Calculated properties

GGA-PBEsol run on cubic tantalum (Im-3m), Ni_Ta at the 1/2⟨111⟩ edge dislocation, Burgers vector 1/2⟨111⟩, line along ⟨112⟩, glide plane (110), one defect per 8.0 Å of line (remark: the same calculation in r2SCAN missed its lab check) finished: binding energy to the dislocation (positive if they attract) = 0.88 eV
rev-vdW-DF2 run on an adlayer of N(CH3)3 on Al/Ru-terminated RuAl(110), 1.01 nm² cell (remark: not checked against measurements) finished: mean adsorption energy per adsorbate (negative if bound) (1.0 per nm²) = -1.11 eV, mean adsorption energy per adsorbate (negative if bound) (2.0 per nm²) = -1.05 eV
rev-vdW-DF2 run on Ni(dmap)2 adsorbed on Ni/Si-terminated NiSi(111) precovered with 7.8 Ni per nm², 1.54 nm² cell, dmap: 1-dimethylamino-2-propoxide (remark: this method missed its lab check on clean surfaces) finished: adsorption energy (negative if bound) = -3.25 eV
r2SCAN ΔSCF on r2SCAN+rVV10 geometries run on (111)-oriented CoSi2 with a bare surface ending in the atomic planes Si, Co, Si, P atom (bonded to 3 Cl, and to Co of the surface) of intact adsorbed PCl3, coverage 0.91 per nm² (remark: its lab check passed, but had no case like this; at best metastable, as a reacted form is lower) finished: core-level P 2p3/2 binding energy (from the Fermi level, calibrated to one measured line) = 132.28 eV
GGA-PBEsol run on α-cristobalite SiO2(101) with 4.9 single silanols per nm², band of the O-H stretch of weakly hydrogen-bonded OH bonded to Ga and Si (one mode per cell) at the reacting site before the step Ga-O-H* + HfCl4 → Ga-O-HfCl3* + HCl (earlier: GaMe3 binds at O-H and loses Me as CH4, then H2O replaces the grafted group's Me with OH, releasing CH4 (twice)), 1.6 nm² cell (remark: not checked against measurements; another conformer than in r2SCAN+rVV10; rough, from few k-points) finished: infrared intensity (per cell, summed over both in-plane directions) = 690 km/mol
HSE06 on r2SCAN geometries run on amorphous Ga-Zn-O with Ga:Zn = 1:1, Zn atom (bonded to 4 O; 2.42 Å from the defect) at an O vacancy with one H 2.2 Å away (charge -1; as H on metal; the missing O was bonded to 1 Ga and 3 Zn; the metals nearest to the vacant site are Ga at 1.5 Å, Zn at 1.7 Å, Zn at 1.8 Å, Zn at 2.0 Å and Ga at 3.3 Å) (remark: such values missed their lab check; a learned potential made the glass; metals trap two of the electrons) finished: quadrupole coupling C_Q of ⁶⁷Zn = 20.8 MHz
HSE run on zinc-blende gallium phosphide, nearest-neighbor N_P–V_Ga pair, charge -1, spin 1, about C3v symmetry, nucleus: Ga with 4 P at 2.36 to 2.37 Å, 4.6 Å from the atom with the most spin, mean of 6 alike (remark: the isotropic part lacks core polarization) finished: isotropic ⁶⁹Ga hyperfine coupling a = -4.25 MHz, axial ⁶⁹Ga hyperfine coupling b (A∥ = a + 2b) = -0.12 MHz
PBEsol ΔSCF on r2SCAN+rVV10 geometries run on pristine monoclinic HfO2(001), surface Hf atom (bonded to 4 O, and to O and F of the adsorbate; 0.8 Å below the adsorbate-free surface's top heavy atom) beside intact adsorbed hexafluoroacetylacetone (enol), coverage 0.95 per nm² (remark: its lab check passed, but had no case like this; the surface is metastable, as it has a lower form; its calibration, in a metal, may not carry over; at best metastable, as a reacted form is lower; a bond of the surface opens; less sure for a transition metal in a compound) finished: core-level Hf 4f7/2 binding energy (from the vacuum level of the adsorbate-free surface, calibrated to one measured line) = 22.07 eV
DD-PBE0 on HSE06 geometries run on monoclinic gallium oxide, Pd_Ga, charge -1, spin 1, on the Ga site with 6 O at a mean 2.00 Å, about Cs symmetry, nucleus: Ga with 6 O at 1.89 to 2.09 Å, 3.06 Å from the atom with the most spin, mean of 2 alike (remark: the isotropic part lacks core polarization) finished: isotropic ⁶⁹Ga hyperfine coupling a = -11.1 MHz, axial ⁶⁹Ga hyperfine coupling b (A∥ = a + 2b) = -0.32 MHz
r2SCAN+rVV10 run on isolated NH3 molecule on an unsupported 1H-MoS2 monolayer containing a vacancy of one Mo together with all six of its S neighbours (remark: r2SCAN+rVV10 missed its lab check on the few such cases measured; the empty opening is metastable; one such state, which may not be the lowest) finished: energy relative to the free gas (chemisorbed) = -1.45 eV
r2SCAN on r2SCAN+rVV10 geometries run on CaMgSi2O6 with an amorphous structure, one N2 molecule, at one cell's bottleneck, in a ring of 2 Ca, 1 Mg, 3 Si and 6 O atoms, centred 1.46 Å from the nearest atom of the undisturbed glass, closest contact N to O 2.38 Å (remark: not checked against measurements; a learned potential made the glass; bonds of the glass change; a lower path may be missing) finished: barrier to permeation (highest point of the easiest path through the glass, relative to the free gas) = 3.23 eV, barrier to diffusion (highest point of the easiest path through the glass, relative to the lowest site) = 2.32 eV
PBEsol on r2SCAN geometries run on hexagonal hafnium diboride (P6/mmm), solute Ag atoms, rich limits set by the pure elements or spontaneous vacancies, ignoring other compounds (remark: the same calculation in r2SCAN missed its lab check; may not be converged with the cell's size; this route is in doubt) finished: equilibrium activation energy of diffusion by Hf vacancies, from its most stable site (Hf-rich) = 12.10 eV, equilibrium activation energy of diffusion by Hf vacancies, from its most stable site (B-rich) = 7.09 eV
r2SCAN+rVV10 run on wurtzite Zn0.67Mg0.33O:Na (8.33% of cation sites) with compensating O vacancies (4.17% of O sites), stress-free, one quasi-random Zn28Mg16Na4O46 cell finished: mean Born effective charge of O (perpendicular to c) = -1.93 e, mean Born effective charge of O (along c) = -2.00 e
r²SCAN run on amorphous In-Ga-Zn-O (In:Ga:Zn = 1:3:2), O atom (bonded to 2 Ga and 2 Zn; 2.99 Å from the defect) at an O vacancy with one H 2.1 Å away (charge -1; as H on metal; the missing O was bonded to 1 In, 1 Ga and 1 Zn; the metals nearest to the vacant site are Zn at 1.5 Å, Ga at 1.6 Å, In at 2.4 Å, Ga at 3.1 Å and Zn at 3.3 Å) (remark: not checked against measurements; a learned potential made the glass; the structure isn't a minimum in HSE06; metals trap two of the electrons, and in HSE06 such forms are almost never as stable as charge +1; without the cell's charged background, about 0.2 eV higher per unit of positive charge; with the core hole its sign may differ) finished: initial-state O 1s binding-energy shift (relative to its element's mean in the defect-free film) = 0.42 eV, initial-state O 1s binding-energy shift (relative to the same atom without the defect) = -0.18 eV
RPBE on r2SCAN+rVV10 geometries run on (001)-oriented ferroelectric PbZr0.5Ti0.5O3 film (P4mm) sandwiched between short-circuited nickel-terminated NiAl(001) electrodes, 17 cation planes thick, ending in (Zr,Ti)O2, ordered alloy, CsCl-type NiAl strained to fit the film, abrupt single-domain model (remark: the same calculation in HSE06 missed its lab check; carriers spilled into the film in r2SCAN+rVV10, so barriers and fields reflect a pinned band edge, not the interface) finished: electron barrier (interface that the polarization points away from) = 1.11 eV, electron barrier (interface that the polarization points toward) = -0.16 eV, hole barrier (interface that the polarization points away from) = 1.40 eV, hole barrier (interface that the polarization points toward) = 2.67 eV
r²SCAN run on ordered Hf0.5Zr0.5O2 (Pc), nearest-neighbor Y_Hf–V_O pair, polar orthorhombic phase, Hf and Zr in alternate (001) planes, charge -1, on the O site with 2 Hf at 2.12 to 2.24 Å and 2 Zr at 2.15 to 2.26 Å, atom: Y with 7 O at 2.17 to 3.03 Å, part of the defect (remark: the vacancy's electrons may be shared out unevenly) finished: Bader charge of Y (ground state) = 2.13 e
DD-RSH-CAM run on zinc-blende ZnS, Er_Zn (remark: a charge may not be stable; the carriers may be the host's own; a further charge may be stable; this method missed its lab check) finished: highest stable charge = 1 e
HSE06+rVV10 on r2SCAN+rVV10 geometries run on Sc/1H-MoSe2 free-standing monolayer with one Se2 double vacancy, both Se atoms of a column removed (one Sc atom) (remark: the same calculation in r2SCAN+rVV10 missed its lab check) finished: binding energy (at its deepest site, against the free atom, positive if bound) = 4.64 eV, energy relative to the free atom (at the transition state for passing through) = -3.00 eV, energy relative to an adatom on the pristine sheet (at its deepest site) = -3.03 eV, energy relative to an adatom on the pristine sheet (at the transition state for passing through) = -1.39 eV
GGA-PBEsol run on Ba:Hf0.5Zr0.5O2 in the antipolar Pbca phase, 6.25 cation% Ba, with compensating V_O on 3.12% of O sites, clamped to the polar phase's (001) plane at +2% biaxial strain, in its own lowest orientation, one quasi-random Hf15Zr15Ba2O62 cell (remark: not checked against measurements) finished: energy relative to the polar Pca21 film = -36.7 meV per formula unit
harmonic transition-state theory on rev-vdW-DF2 run on reaction IrO(Cp)* → Ir(Cp)* + O* on Ir(100) (remark: this method missed its lab check on barriers; an adsorbate's ring lies on the surface, and has nearly left its metal) finished: log10 of the forward rate constant in s⁻¹ (200 °C) = 6.5, log10 of the forward rate constant in s⁻¹ (300 °C) = 7.6, log10 of the forward rate constant in s⁻¹ (400 °C) = 8.3
r2SCAN with half a core hole run on amorphous In-Ga-Zn oxide (In:Ga:Zn = 3:1:1), O atom (of a hydroxyl; neighbours In at 2.21 Å (which has 6 O), In at 2.23 Å (6 O), In at 2.29 Å (6 O); H at 0.972 Å; 0.97 Å from the defect) at interstitial H (charge +1; as a hydroxyl; nearest metals In at 2.6 Å, In at 2.6 Å, In at 2.6 Å, Ga at 2.7 Å and In at 2.8 Å), 1 eV broadening, energy scale calibrated to ZnO's measured peak (remark: such values missed their lab check; a learned potential made the glass; includes a lasting rearrangement of the glass) finished: onset of the O K-edge absorption (where the cross-section reaches 0.25 Mb) = 533.79 eV, centroid of the O K-edge absorption (over 528 to 548 eV) = 539.73 eV, peak energy of the O K-edge absorption (1st of 2 peaks) = 537.2 eV, peak energy of the O K-edge absorption (2nd of 2 peaks) = 540.5 eV
r2SCAN with semicore states run on amorphous In-Ga-Zn-O (In:Ga:Zn = 1:1:2), O atom (bonded to 1 Ga and 3 Zn at 1.87 to 2.02 Å), defect-free, quenched sample 8 (remark: such values missed their lab check; a learned potential made the glass) finished: quadrupole coupling C_Q of ¹⁷O = -1.76 MHz
r²SCAN run on sigma-9 (221)[1-10] symmetric tilt grain boundary in bcc Mo containing Bi, substituting for Mo 1.8 Å from the boundary plane, one solute atom per 0.89 nm² (remark: this method missed its lab check) finished: segregation energy from a substitutional site in bulk Mo (negative if bound) = -1.05 eV
RPBE ΔSCF on r2SCAN+rVV10 geometries run on pristine Ru(0001), C atom (bonded to 2 H and 2 C; one of 2 alike) of intact adsorbed BuSH, coverage 0.99 per nm² (remark: not checked against measurements; at best metastable, as a reacted form is lower; the hole is probably overscreened in this small cell) finished: core-level C 1s binding-energy shift (relative to C bonded to 2 H and 2 C in gaseous BuSH, the lower in binding energy of 2 such, after adding the adsorbate-free surface's work function) = -0.81 eV
rev-vdW-DF2 run on bare GaN(10-10), ordered monolayer of the phosphonic acid C11H25O4P (R-PO(OH)2 → RPO3H* + H*, R = 11-hydroxyundecyl, H* on a surface anion), 2.43 molecules per nm², 2 per cell (remark: this kind of calculation missed its lab check; protons moved, so the layer isn't quite the equation's product) finished: monolayer thickness (from the uncoated surface's top atom to the molecules', not counting H) = 9.0 Å
HSE06 on r2SCAN geometries run on amorphous In-Ga-Zn oxide (In:Ga:Zn = 3:1:2), O atom (bonded to 1 In, 1 Ga and 2 Zn; 3.01 Å from the defect) at an O vacancy with one H 4.0 Å away (charge -1; as H on metal; the missing O was bonded to 2 In and 2 Zn; the metals nearest to the vacant site are In at 1.3 Å, In at 1.7 Å, In at 2.8 Å, Zn at 3.8 Å and Ga at 3.8 Å) (remark: such values missed their lab check; a learned potential made the glass; metals trap two of the electrons, and in HSE06 such forms are almost never as stable as charge +1) finished: quadrupole coupling C_Q of ¹⁷O = -2.87 MHz
HSE run on O vacancy near the interface of monoclinic-phase ZrO2(001) on an amorphous SiO2 layer, 0.6 Å into the amorphous SiO2 from interface 2, at a site bonded to 1 Si + 1 Zr (remark: one site in one model) finished: net spin moment (charge state -2) = 0.00 μB, shortest distance across the vacancy, Si-Zr (charge state -2) = 2.79 Å
r2SCAN+rVV10 run on BSG (Si30B8O72, B:Si = 4:15), one He atom, at one cell's lowest site, centred 3.28 Å from the nearest atom of the undisturbed glass, closest contact He to O 3.28 Å, at rest (remark: the glass is a bond-switching model) finished: Bader charge of He = 0.00 e, largest displacement of an atom of the glass = 0.02 Å, strain energy of the glass = 0.00 eV
G0W0@ωB97X-D3(BJ)//ωB97X-D3(BJ) run on gaseous TeMePh, name: methyl(phenyl)tellurium finished: binding energy of occupied level 1 (counted from the highest, with levels of like energy grouped) = 7.4 eV
rev-vdW-DF2 run on Al(EtCp) adsorbed on Al-terminated Ni2Al3(10-11) (remark: this method missed its lab check) finished: adsorption energy (negative if bound) = -1.88 eV, formation energy (against Al(s), CH4(g) and H2(g)) = 5.97 eV
HSE06 on r2SCAN+rVV10 geometries run on wurtzite-structure GaN containing 12.5 at.% lithium and 12.5 at.% phosphorus relative to total cations, stress-free, one quasi-random Ga36Li6P6N48 cell, lowest unconstrained path found for polarization reversal in 48 formula units finished: calculated band gap (at the transition state) = 1.43 eV
HSE06 ΔSCF on r2SCAN geometries run on amorphous Ga-Zn-O with Ga:Zn = 5:1, Ga atom (with a share of the trapped electrons; neighbours O at 1.86, 1.88 and 1.90 Å; nearest metal Ga at 2.40 Å; 2.78 Å from the defect) at interstitial H (charge -1; as a hydroxyl; nearest metals Ga at 2.5 Å, Ga at 2.8 Å, Ga at 2.8 Å, Ga at 2.8 Å and Zn at 3.2 Å) (remark: not checked against measurements; a learned potential made the glass; metals trap two of the electrons; without the cell's charged background, about 0.2 eV higher per unit of positive charge) finished: core-level Ga 2p binding-energy shift (relative to its element's mean in the defect-free film) = -0.71 eV